Computed values

Formula	Space group	System	Functional	Result
diamond (C)	-	(111) biaxial strain, ε∥ = +1%, ε⊥ = 0	r2SCAN+D3(BJ)	energy relative to the unstrained structure 4.097 meV/atom; avg. in-plane stress (+ = tension) 12.47 GPa
In2Ga2P3Sb	Amm2	-2.4% uniaxial strain along [100]	PBE	energy relative to the unstrained structure 4.275 meV/atom; σ_uniaxial (tensile > 0) -2.222 GPa
ordered Hf₀.₅Zr₀.₅N	C2/m	uniaxial [001] strain of +3%, laterally clamped	PET-MAD-S 1.6 (machine-learned potential)	energy relative to the unstrained structure 15.00 meV/atom; σ_uniaxial (tensile > 0) 13.03 GPa
Au4 Li1	R-3m	biaxial ε∥ = -0.5%, (0001) plane	SevenNet-l3i5 (machine-learned potential)	energy relative to the unstrained structure 0.511 meV/atom; avg. in-plane stress (+ = tension) -0.998 GPa
ordered Hf₀.₂₅Ti₀.₇₅O₂	P2	+2% [001] uniaxial strain	GFN1-xTB (tight binding)	energy relative to the unstrained structure 2.325 meV/atom; σ_uniaxial (tensile > 0) 3.774 GPa
Li1 Na1 Nb1 S6 Sb1	R3	+4.5% [0001] uniaxial strain	PET-OMAD-S (machine-learned potential)	energy relative to the unstrained structure 3.712 meV/atom; σ_uniaxial (tensile > 0) 1.032 GPa
Ge5Si3	P3m1	-1.2% biaxial strain in the (0001) plane	PBEsol	energy relative to the unstrained structure 3.921 meV/atom; avg. in-plane stress (+ = tension) -2.423 GPa
Ge1 S2	-	free-standing 2D crystal, both in-plane lattice constants changed by +0.8%	PBE	energy relative to the unstrained structure 0.749 meV/atom; average in-plane stress (tensile positive) 0.556 N/m
Mo1 S4 Se4 W3	Cm	biaxial ε∥ = -0.8%, (100) plane	SevenNet-l3i5+D3(BJ) (machine-learned potential)	energy relative to the unstrained structure 1.723 meV/atom; avg. in-plane stress (+ = tension) -1.868 GPa
LaGdCuO4	I4mm	+0.75% biaxial strain in the (001) plane	MACE-MPA-0 (machine-learned potential)	energy relative to the unstrained structure 1.545 meV/atom; avg. in-plane stress (+ = tension) 2.380 GPa
O4 Si1 Ti1	Cmmm	biaxial ε∥ = -0.75%, (010) plane	PBE	energy relative to the unstrained structure 2.456 meV/atom; avg. in-plane stress (+ = tension) -5.631 GPa
Ni3Pb2S2	R-3m	+1.5% biaxial strain in the (0001) plane	PBEsol	energy relative to the unstrained structure 2.488 meV/atom; avg. in-plane stress (+ = tension) 1.646 GPa